Calculated properties

r²SCAN+rVV10 predicts that Na3SbO (space group P-1) has a cell volume per atom of 21.4 A^3/atom.
r²SCAN+rVV10 predicts that Ba2Mg2Bi3 (space group C2/m, No. 12) has a magnetization M of 0.00 μB per atom.
DFT (r2SCAN) predicts that Tm3Rh2Ge2 (space group Pbcm, No. 57) has a B_0 of 110 GPa.
DFT (r2SCAN) predicts that the Y4SiTe3 (201) surface (space group Cmmm, No. 65) has an adsorption energy of intact NH3 (r²SCAN) of -1.04 eV.
r²SCAN+rVV10 gives InS (space group P-3m1, No. 164) a shear modulus of elasticity of 17 GPa and a Young's modulus of 43 GPa.
r²SCAN+rVV10 predicts that CsRbKSnBS5 (space group P-1, No. 2) has a cell volume per atom of 28.7 A^3/atom.
DFT (r2SCAN) gives Os4ZnAl6Si (space group P21, No. 4) a calculated E_g (direct) of 1.06 eV.
DFT (r2SCAN) gives Lu2HfCO2 (space group P63/mmc, No. 194) a magnetization M of 0.00 μB per atom.